## ordered Rb0.5Li0.5Cl [P4/nmm, No. 129], under uniaxial strain of +0.8% in the [001] direction
PET-OMat-S (machine-learned potential) results
V/N: 27 Å3/atom